Computed values

At the TASK level, Cd2HgSSe2 (space group Cmc21) shows a calculated smallest valence-to-conduction band gap at the same k-point of 1.415 eV.

According to r2SCAN, CaLaRhPt (space group Amm2) has an a-axis lattice constant of 4.214 Å, a lattice parameter b of 3.982 Å, a c lattice constant of 11.10 Å, a crystal density of 8.508 g/cc, a mean NN distance of 2.876 Å and a Pt–neighbour distance averaged over the 9 closest atoms of 2.985 Å.

At the PBEsol level, GeSi5 (space group Imm2, no. 44) shows a softest optical mode frequency at q = 0 (negative if unstable) of 112.0 cm^-1.

At the r2SCAN level, Ga3AlIn2As6 (space group P1, no. 1) shows a formation energy from the elements of -0.46 eV atom⁻¹.

At the r2SCAN level, Rb2Na2STe (space group P4mm) shows a crystal density of 3.205 g/cc, a mean NN distance of 3.118 Å, an a-axis lattice constant of 4.929 Å, a c lattice constant of 8.029 Å and an average distance from the Rb site to its first coordination shell of 3.788 Å.

According to WC, Mg3HgTe2Se2 (space group Cmm2, no. 35) has a hole eff. mass (directional harmonic avg.) of 0.273 m0.

At the PBEsol level, Ge3C (space group R-3m, no. 166) (at the lattice parameters of Si3C) shows a mean NN distance of 2.025 Å and an average distance from the Ge site to its first coordination shell of 2.122 Å.

At the LDA level, Ga2ScLa (space group P4/mmm, no. 123) (under uniaxial strain of -1% in the [001] direction) shows a calculated E_gap of 0.00 eV.

According to r2SCAN, NaBC (space group P63/mmc, no. 194) (-3% isotropic strain within the (0001) plane) has an ε⊥ (normal to the (0001) plane) of 0.113 %.

According to HSE06, Ca2BaF6 (space group Immm, no. 71) has a calculated smallest valence-to-conduction band gap at the same k-point of 9.000 eV.

At the HSE06 level, Al3P2Sb (space group I-4m2) (-1% biaxial strain in the (001) plane) shows a calculated E_gap of 1.50 eV.

At the r2SCAN level, AlGaNP (space group P3m1, no. 156) (remark: without LO-TO splitting) shows an ω_max(Γ) of 731 cm^-1.

According to HSE06, MoW2TaAs4 (space group Amm2, no. 38) has an average volume per atom of 16.2 A^3/atom.

At the mBEEF level, Pb3CdS3Se (space group Pmmm, no. 47) shows a calculated smallest valence-to-conduction band gap at the same k-point of 0.666 eV.

At the HSE06+BSE level, ordered Ge0.5Si0.5O2 (space group Cmmm, no. 65) (+1.6% isotropic strain within the (010) plane) shows an index of refraction n at a wavelength of 589 nm accounting for electron-hole attraction of 1.959.

According to HISS, Ag2MgSr3 (space group P4/mmm, no. 123) has a calculated E_gap of 0.00 eV.

According to LDA, Al3CuNiPt (space group P4mm, no. 99) has a formation energy from the elements of -0.63 eV atom⁻¹.

At the PBEsol level, SrSb2 (space group P21/m, no. 11) shows an average volume per atom of 30.4 A^3/atom.

At the HSEsol level, SnCoCuAu (space group P3m1, no. 156) shows a near-Fermi-level density of states (DOS, window half-width ≈ 0.2 eV) of 0.278 states/eV per atom, an average electron speed at the Fermi level of 6.407 10⁵ m/s, a GH of 22.19 GPa, a Hill Young's modulus EH of 62.54 GPa, an elastic stiffness constant C11 of 140.7 GPa and an elastic stiffness constant C12 of 118.4 GPa.

At the vdW-DF2 level, LiBS2 (lithium metathioborate) (space group I-42d, no. 122) (remark: without LO-TO splitting) shows an ω_max(Γ) of 620 cm^-1.

According to MS-PBEl, VTa4HfC6 (space group P-3m1) has a formation energy from the elements of -0.62 eV atom⁻¹.

According to mBEEF, MoScN3 (space group Cmcm, no. 63) has a hole eff. mass (directional harmonic avg.) of 0.572 m0.

At the EAM (force field) level, AuAgCu10 (space group C2/m, no. 12) shows an average volume per atom of 12.9 A^3/atom.

At the optB88-vdW level, GaCaSi (space group Imma, no. 74) shows a near-Fermi-level density of states (DOS, window half-width ≈ 0.2 eV) of 0.353 states/eV per atom.